First-principles data

formula & symmetry & theory & ratio of absorption cross-section to particle volume for a small sphere suspended in water at wavelengths of 400 to 700 nm [μm²/μm³] & ratio of absorption cross-section to particle volume for a small sphere suspended in water at wavelengths of 700 to 1350 nm [μm²/μm³] \\
\hline
orthorhombic hafnium zirconium silicide (Hf$_{2}$ZrSi) & Cmcm & r2SCAN & 16 & 4.5 \\
tetragonal YNiZnGa$_{2}$ intermetallic & I-4m2 & r2SCAN & 20 & 7.1 \\
orthorhombic La$_{2}$PdAg$_{3}$ intermetallic & Pmm2 & r2SCAN & 27 & 5.5 \\
trigonal scandium copper beryllium phosphide (ScCuBeP$_{2}$) & P3m1 & r2SCAN & 11 & 2.6 \\
hexagonal TiVGeC & P6$_{3}$mc & r2SCAN & 13 & 6.1 \\
triclinic Cu$_{3}$Ag intermetallic & P-1 & r2SCAN & 31 & 0.82 \\
tetragonal YZr$_{2}$Pt$_{9}$ intermetallic & P4/mmm & r2SCAN & 6.8 & 1.9 \\
monoclinic ZrAu$_{6}$In intermetallic & C2/m & r2SCAN & 13 & 3.0 \\
orthorhombic CaMg$_{2}$Zn$_{10}$ intermetallic & Fmmm & r2SCAN & 8.8 & 2.4 \\
hexagonal titanium niobium tin nitride (TiNbSnN) & P-6m2 & r2SCAN & 16 & 5.0 \\
orthorhombic lutetium nickel telluride (Lu$_{7}$Ni$_{2}$Te$_{2}$) & Imm2 & r2SCAN & 18 & 6.7 \\
orthorhombic hafnium titanium nitride (Hf$_{2}$TiN$_{2}$) & Pnma & r2SCAN & 19 & 5.1 \\
Mg4Pt5Cu & P4/mmm & r2SCAN & 18 & 5.1 \\
ScFeRu & Imma & r2SCAN & 13 & 3.5 \\
orthorhombic SrAgZn intermetallic & Imm2 & r2SCAN & 26 & 5.3 \\
cubic LaMgAuGa intermetallic & F-43m & r2SCAN & 20 & 3.7 \\
monoclinic rhodium iridium germanide (RhIrGe$_{2}$) & P2$_{1}$/m & r2SCAN & 12 & 5.9 \\
BaAgAu4In2 & R-3m & r2SCAN & 18 & 3.4 \\
Au2SnTe3 & P-3m1 & r2SCAN+rVV10 & 12 & 2.5 \\
monoclinic NbPt$_{7}$ intermetallic & C2/m & r2SCAN & 9.2 & 2.5 \\
Ba8PdAu4 & R-3m & r2SCAN & 53 & 8.1 \\
rhombohedral Ni$_{3}$Ge$_{2}$S$_{2}$ & R-3m & r2SCAN & 14 & 5.4 \\
Sr4Cu3Ga & Pmm2 & r2SCAN & 39 & 7.4 \\
tetragonal CaPd$_{2}$Al$_{9}$ intermetallic & I4$_{1}$/amd & r2SCAN & 11 & 2.7 \\